compound & symmetry & system & theory & remark & ¹⁷O quadrupolar coupling constant C_Q [MHz] & site spin magnetisation (Voronoi-cell integration) [electrons] \\
\hline
monoclinic ZrO2 & P21/c & Y on Zr's site next to Y on Zr's site, charge -1, spin 1/2, about C1 symmetry, nucleus: O with 2 Zr at 2.00 to 2.10 Å and 1 Y at 2.18 Å, 2.86 Å from the atom with the most spin & r2SCAN on HSE06 geometries & this charge is never the stable one & 1.39 & 0.032 \\